Computed values

At the HSE06 on r2SCAN geometries level, an O atom (bonded to 3 In; 3.40 Å from the defect) at interstitial H (charge +1; as a hydroxyl; nearest metals Zn at 2.5 Å, Zn at 2.5 Å, In at 2.8 Å, In at 2.8 Å and Ga at 2.9 Å) in underdense amorphous InGaZnO4 of density 5.24 g/cm³ (remark: such values missed their lab check; a learned potential made the glass; includes a lasting rearrangement of the glass) shows a quadrupole coupling C_Q of ¹⁷O of 3.56 MHz.